Calculations on Ga$_2$Hf$_2$Mg in P4/mbm with r2SCAN yield a size of the Hf NMR quadrupolar coupling C$_Q$ of 1214 MHz, a highest nuclear quadrupole resonance frequency of hafnium of 248 MHz, a principal EFG component V$_{zz}$ at the Ga site of -2.27 ×10²¹ V/m², a Ga quadrupolar asymmetry parameter η$_Q$ of 0.42, a size of the Ga NMR quadrupolar coupling C$_Q$ of 9.37 MHz and a highest nuclear quadrupole resonance frequency of gallium of 4.82 MHz.

Calculations on Zr2Cu4As5 in I4/mmm with r2SCAN yield a size of the Cu NMR quadrupolar coupling C$_Q$ of 5.84 MHz and a highest nuclear quadrupole resonance frequency of copper of 2.95 MHz.

With r²SCAN+rVV10, we obtain for ScBaNaBr$_6$ in P-31c a size of the Ba NMR quadrupolar coupling C$_Q$ of 0.887 MHz, a highest nuclear quadrupole resonance frequency of barium of 0.443 MHz, a principal EFG component V$_{zz}$ at the Sc site of -0.23 ×10²¹ V/m², a Sc quadrupolar asymmetry parameter η$_Q$ of 0.00, a size of the Sc NMR quadrupolar coupling C$_Q$ of 1.22 MHz and a highest nuclear quadrupole resonance frequency of scandium of 0.261 MHz.

Calculations on Al$_2$NbHf$_3$ in P-3m1 with r2SCAN yield a size of the Al NMR quadrupolar coupling C$_Q$ of 1.87 MHz and a highest nuclear quadrupole resonance frequency of aluminum of 0.560 MHz.

With r2SCAN, we obtain for Pd$_2$MgSi$_2$ in Fmmm a size of the Pd NMR quadrupolar coupling C$_Q$ of 49.3 MHz, a highest nuclear quadrupole resonance frequency of palladium of 14.8 MHz, a principal EFG component V$_{zz}$ at the Si site of -2.53 ×10²¹ V/m² and a Si quadrupolar asymmetry parameter η$_Q$ of 0.30.

Calculations on MgGaTe3 in P21/m with r²SCAN+rVV10 yield a size of the Ga NMR quadrupolar coupling C$_Q$ of 15.6 MHz and a highest nuclear quadrupole resonance frequency of gallium of 7.82 MHz.

Calculations on ScVIr2Sb2 in Pmn21 with r2SCAN yield a size of the V NMR quadrupolar coupling C$_Q$ of 1.67 MHz and a highest nuclear quadrupole resonance frequency of vanadium of 0.357 MHz.

With r2SCAN, we obtain for PdTiGe in P6$_3$mc a size of the Pd NMR quadrupolar coupling C$_Q$ of 4.15 MHz, a highest nuclear quadrupole resonance frequency of palladium of 1.13 MHz, a principal EFG component V$_{zz}$ at the Ge site of 6.54 ×10²¹ V/m², a Ge quadrupolar asymmetry parameter η$_Q$ of 0.05, a size of the Ge NMR quadrupolar coupling C$_Q$ of 31.0 MHz and a highest nuclear quadrupole resonance frequency of germanium of 5.16 MHz.

With r2SCAN, we obtain for PtRhNiSc in Pmmm a size of the Ni NMR quadrupolar coupling C$_Q$ of 5.19 MHz, a highest nuclear quadrupole resonance frequency of nickel of 2.90 MHz, a principal EFG component V$_{zz}$ at the Rh site of -6.43 ×10²¹ V/m² and a Rh quadrupolar asymmetry parameter η$_Q$ of 0.44.

With r2SCAN, we obtain for BaSrCN$_2$Br$_2$ in Cm a size of the Sr NMR quadrupolar coupling C$_Q$ of 25.2 MHz, a highest nuclear quadrupole resonance frequency of strontium of 4.17 MHz, a principal EFG component V$_{zz}$ at the C site of -4.13 ×10²¹ V/m² and a C quadrupolar asymmetry parameter η$_Q$ of 0.04.

Calculations on Zn$_2$MnSc$_8$ in C2/m with r2SCAN yield a size of the Zn NMR quadrupolar coupling C$_Q$ of 12.3 MHz and a highest nuclear quadrupole resonance frequency of zinc of 3.65 MHz.

Calculations on BiInTi$_4$ in Cmmm with r2SCAN yield a size of the Bi NMR quadrupolar coupling C$_Q$ of 77.5 MHz and a highest nuclear quadrupole resonance frequency of bismuth of 12.3 MHz.

With r2SCAN, we obtain for Ba3Bi2ZnO9 in P-3m1 a size of the Zn NMR quadrupolar coupling C$_Q$ of 1.17 MHz and a highest nuclear quadrupole resonance frequency of zinc of 0.350 MHz.

Calculations on GeVTe$_4$ in Cmc2$_1$ with r²SCAN+rVV10 yield a size of the V NMR quadrupolar coupling C$_Q$ of 4.09 MHz and a highest nuclear quadrupole resonance frequency of vanadium of 0.867 MHz.

Calculations on TiInPdTe$_3$ in P2$_1$/m with r²SCAN+rVV10 yield a size of the In NMR quadrupolar coupling C$_Q$ of 65.7 MHz, a highest nuclear quadrupole resonance frequency of indium of 10.9 MHz, a principal EFG component V$_{zz}$ at the Ti site of -2.00 ×10²¹ V/m², a Ti quadrupolar asymmetry parameter η$_Q$ of 0.25, a size of the Ti NMR quadrupolar coupling C$_Q$ of 11.9 MHz and a highest nuclear quadrupole resonance frequency of titanium of 2.54 MHz.

Calculations on ZrCo2B2 in I4/mmm with r2SCAN yield a size of the Co NMR quadrupolar coupling C$_Q$ of 8.13 MHz, a highest nuclear quadrupole resonance frequency of cobalt of 1.74 MHz, a principal EFG component V$_{zz}$ at the B site of 0.41 ×10²¹ V/m², a B quadrupolar asymmetry parameter η$_Q$ of 0.00, a size of the B NMR quadrupolar coupling C$_Q$ of 0.405 MHz and a highest nuclear quadrupole resonance frequency of boron of 0.202 MHz.

Calculations on NaGeO$_5$As in C2/c with r2SCAN yield a size of the Ge NMR quadrupolar coupling C$_Q$ of 72.5 MHz, a highest nuclear quadrupole resonance frequency of germanium of 12.0 MHz, a principal EFG component V$_{zz}$ at the As site of -2.20 ×10²¹ V/m², an As quadrupolar asymmetry parameter η$_Q$ of 0.77, a size of the As NMR quadrupolar coupling C$_Q$ of 16.6 MHz and a highest nuclear quadrupole resonance frequency of arsenic of 9.08 MHz.

Calculations on ScSbTe3 in Pnma with r²SCAN+rVV10 yield a size of the Sb NMR quadrupolar coupling C$_Q$ of 148 MHz and a highest nuclear quadrupole resonance frequency of antimony of 43.8 MHz.

Calculations on Ni$_3$ScCa$_2$As$_4$ in P-4m2 with r2SCAN yield a size of the Sc NMR quadrupolar coupling C$_Q$ of 3.91 MHz and a highest nuclear quadrupole resonance frequency of scandium of 0.838 MHz.

With r²SCAN+rVV10, we obtain for ordered In$_{2.5}$Ga$_{0.5}$Bi in Pbam a size of the Bi NMR quadrupolar coupling C$_Q$ of 138 MHz and a highest nuclear quadrupole resonance frequency of bismuth of 22.4 MHz.

Calculations on Y$_6$SbAs$_2$P$_3$ in C2/m with r2SCAN yield a size of the As NMR quadrupolar coupling C$_Q$ of 4.27 MHz and a highest nuclear quadrupole resonance frequency of arsenic of 2.13 MHz.

With r2SCAN, we obtain for Nb2Co2Au in P4/mbm a size of the Co NMR quadrupolar coupling C$_Q$ of 47.4 MHz and a highest nuclear quadrupole resonance frequency of cobalt of 10.2 MHz.

Calculations on Ca2HfS4 in Cmmm with r2SCAN yield a size of the Hf NMR quadrupolar coupling C$_Q$ of 496 MHz and a highest nuclear quadrupole resonance frequency of hafnium of 98.1 MHz.

With r2SCAN, we obtain for In$_8$NiMg$_2$ in P4/mmm a size of the Ni NMR quadrupolar coupling C$_Q$ of 0.164 MHz and a highest nuclear quadrupole resonance frequency of nickel of 0.082 MHz.

With r²SCAN+U, we obtain for UGaKBr$_6$ in P-31c a size of the Ga NMR quadrupolar coupling C$_Q$ of 2.06 MHz, a highest nuclear quadrupole resonance frequency of gallium of 1.03 MHz, a principal EFG component V$_{zz}$ at the Br site of -8.72 ×10²¹ V/m², a Br quadrupolar asymmetry parameter η$_Q$ of 0.84, a size of the Br NMR quadrupolar coupling C$_Q$ of 65.1 MHz and a highest nuclear quadrupole resonance frequency of bromine of 36.2 MHz.

Calculations on Ru$_2$Mg$_2$Si in P4/mbm with r2SCAN yield a size of the Ru NMR quadrupolar coupling C$_Q$ of 55.9 MHz, a highest nuclear quadrupole resonance frequency of ruthenium of 16.0 MHz, a principal EFG component V$_{zz}$ at the Si site of 8.99 ×10²¹ V/m² and a Si quadrupolar asymmetry parameter η$_Q$ of 0.00.

Calculations on Ti$_3$GeN in Cmcm with r2SCAN yield a size of the N NMR quadrupolar coupling C$_Q$ of 0.406 MHz and a highest nuclear quadrupole resonance frequency of nitrogen of 0.384 MHz.

Calculations on RuBaSi in P4/nmm with r2SCAN yield a size of the Ru NMR quadrupolar coupling C$_Q$ of 109 MHz, a highest nuclear quadrupole resonance frequency of ruthenium of 32.8 MHz, a principal EFG component V$_{zz}$ at the Si site of 2.04 ×10²¹ V/m² and a Si quadrupolar asymmetry parameter η$_Q$ of 0.00.

With r2SCAN, we obtain for Al$_4$Au$_3$ZrLa$_2$ in P-4m2 a size of the Zr NMR quadrupolar coupling C$_Q$ of 6.54 MHz and a highest nuclear quadrupole resonance frequency of zirconium of 1.96 MHz.

Calculations on Ru$_2$MgBaO$_8$ in P-3 with r2SCAN yield a size of the Mg NMR quadrupolar coupling C$_Q$ of 2.40 MHz, a highest nuclear quadrupole resonance frequency of magnesium of 0.721 MHz, a principal EFG component V$_{zz}$ at the Ru site of 3.45 ×10²¹ V/m², a Ru quadrupolar asymmetry parameter η$_Q$ of 0.00, a size of the Ru NMR quadrupolar coupling C$_Q$ of 38.4 MHz and a highest nuclear quadrupole resonance frequency of ruthenium of 11.5 MHz.

With r2SCAN, we obtain for TiFe6Ge in P4/mmm a size of the Ge NMR quadrupolar coupling C$_Q$ of 6.06 MHz and a highest nuclear quadrupole resonance frequency of germanium of 1.01 MHz.

With r2SCAN, we obtain for PtNbGe in Pnma a size of the Ge NMR quadrupolar coupling C$_Q$ of 11.2 MHz and a highest nuclear quadrupole resonance frequency of germanium of 1.85 MHz.